## an O vacancy near the interface of orthorhombic Hf0.5Zr0.5O2(100) on amorphous SiO2, 0.6 Å into the amorphous SiO2 from interface 1, at a site bonded to 1 Hf + 1 Si
HSE06 results
remark: one site in one model; a metastable level; this method missed its lab check
defect charge transition energy (+1/0) above the valence band edge of orthorhombic Hf₀.₅Zr₀.₅O₂: 2.77 eV
transition level below conduction band of orthorhombic Hf0.5Zr0.5O2 (+1/0): 2.79 eV
+1/0 CTL referenced to the VBM of amorphous SiO₂: 3.33 eV
energy from the +1/0 transition level up to the amorphous SiO₂ CBM: 4.15 eV